DFT results

[MACE-MPA-0 (machine-learned potential)] TaRu6Al5 (#65), neutral Ru monovacancy (next to 7 Al, 6 Ru and 1 Ta), pure-element reservoirs, 36-atom supercell: E_form = 1.8 eV
[HSE06] MgNi2IrO6 (#146), neutral Ni-on-Ir antisite defect, pure-element reservoirs, 40-atom supercell (remark: doubtful: it includes the strain energy of another functional's geometry): E_form = 1.1 eV
[PBEsol] AuAg4Al (#65), neutral Au-on-Al antisite defect, pure-element reservoirs, 36-atom supercell: E_form = 0.5 eV
[N12] Zr2Cr3Si (P63/mmc), neutral Zr vacancy, 36-atom cell, from the pure elements (remark: doubtful: it includes the strain energy of another functional's geometry): E_form = 4.1 eV
[PBEsol] PtPd12Bi3 (#123), neutral Pt-on-Pd antisite defect (site 2 of 5), pure-element reservoirs, 32-atom supercell: E_form = 0.3 eV
[PBEsol] Hf2TiGeO8 (#10), neutral O monovacancy (next to 2 Hf and 1 Ti), pure-element reservoirs, 24-atom supercell: E_form = 6.4 eV
[r²SCAN+rVV10] SrPb3Ti4O12 (Amm2), neutral O interstitial, 40-atom cell, from the pure elements: E_form = 1.6 eV
[PBEsol] TiCrIr6 (#123), neutral Cr-on-Ti antisite defect, pure-element reservoirs, 32-atom supercell: E_form = 2.0 eV
[r²SCAN+D3(BJ)-ATM] HfSnS4 (#12), neutral native Hf interstitial, pure-element reservoirs, 36-atom supercell: E_form = -3.3 eV
[PBEsol] Ba3ZrCr2O9 (#164), neutral H interstitial, pure-element reservoirs, 30-atom supercell (remark: doubtful: the cell's symmetry or starting geometry may have kept it from a lower structure): E_form = 2.7 eV
[r2SCAN] PdNi3Se6 (R3), neutral Ni vacancy (site 2 of 3), 30-atom cell, from the pure elements: E_form = 1.5 eV
[r2SCAN] Ag2SnAsSe4 (#1), neutral Se monovacancy (next to 3 Ag, 1 As and 2 Sn), pure-element reservoirs, 32-atom supercell: E_form = 0.8 eV
[HSE06] SrMnTeO6 (#149), neutral native Mn interstitial, pure-element reservoirs, 27-atom supercell (remark: doubtful: it includes the strain energy of another functional's geometry): E_form = -1.2 eV
[PBEsol] LaFe2Ga9 (#191), neutral Fe monovacancy, pure-element reservoirs, 24-atom supercell: E_form = 1.0 eV
[LDA] Sc6RuBi2 (#189), neutral Ru-on-Bi antisite defect, pure-element reservoirs, 27-atom supercell (remark: doubtful: it includes the strain energy of another functional's geometry): E_form = 1.8 eV
[MACE-MPA-0+D3(BJ) (machine-learned potential)] AlBNP (#160), neutral B monovacancy, pure-element reservoirs, 64-atom supercell: E_form = 1.8 eV
[MACE-MPA-0 (machine-learned potential)] Zr3Se2Te4 (#164), neutral Se monovacancy, pure-element reservoirs, 36-atom supercell (remark: doubtful: it includes the strain energy of another functional's geometry): E_form = 2.7 eV
[OFR2] Ba2Pt3PdZn4 (#115), neutral Zn monovacancy (site 3 of 3), pure-element reservoirs, 30-atom supercell (remark: doubtful: it includes the strain energy of another functional's geometry): E_form = 1.3 eV
[SevenNet-0 (machine-learned potential)] GeSi3 (#157), neutral Ge monovacancy (site 2 of 2), 72-site supercell, μ_Si at the Si-rich limit: E_form = 2.4 eV
[AM05] HfZr4TiN6 (#6), neutral Zr monovacancy (site 4 of 4), pure-element reservoirs, 24-atom supercell (remark: doubtful: it includes the strain energy of another functional's geometry): E_form = 3.8 eV
[r2SCAN] RhNiAuIn (#216), neutral Au monovacancy, pure-element reservoirs, 32-atom supercell: E_form = 1.5 eV
[vdW-DF3-opt1] Ta5NbW3Ru3 (#6), neutral W monovacancy (site 3 of 3), pure-element reservoirs, 24-atom supercell (remark: doubtful: it includes the strain energy of another functional's geometry): E_form = 2.6 eV
[LDA] In6TeS2Se3 (#8), neutral Te-on-S antisite defect (site 2 of 2), pure-element reservoirs, 36-atom supercell (remark: doubtful: it includes the strain energy of another functional's geometry): E_form = 0.6 eV
[mBEEF] SrAs (#71), neutral As monovacancy, 32-site supercell, μ_Sr at the Sr-rich limit: E_form = -0.3 eV
[PET-OMat-S (machine-learned potential)] Y6CoSn2 (#157), neutral Sn monovacancy, pure-element reservoirs, 27-atom supercell (remark: doubtful: it relaxed to a cell whose proportions differ from the given one's by over 8%): E_form = 2.8 eV
[LDA] In6ReO12 (#148), neutral O monovacancy (4-fold site), pure-element reservoirs, 38-atom supercell (remark: doubtful: it includes the strain energy of another functional's geometry): E_form = 3.7 eV
[HSE06] Zr2MoB6 (#191), neutral B monovacancy, pure-element reservoirs, 27-atom supercell (remark: doubtful: it includes the strain energy of another functional's geometry): E_form = 2.0 eV
[r2SCAN] SrY2Ni4Ga2 (#12), neutral Ni monovacancy (8-fold site), pure-element reservoirs, 27-atom supercell: E_form = 0.9 eV
[r2SCAN] Hf2Nb2CN3 (P2/m), neutral N-on-C antisite, 32-atom cell, from the pure elements: E_form = -1.7 eV
[r²SCAN+rVV10] Ba3InSe4Cl (#140), neutral Ba monovacancy (9-fold site), pure-element reservoirs, 36-atom supercell: E_form = 7.1 eV
[PBEsol] NbPd6Cu (#123), neutral Pd-on-Cu antisite defect, pure-element reservoirs, 32-atom supercell: E_form = 0.2 eV
[PBEsol] CoNiCu2 (P3m1), neutral Co vacancy, 36-atom cell, from the pure elements: E_form = 1.7 eV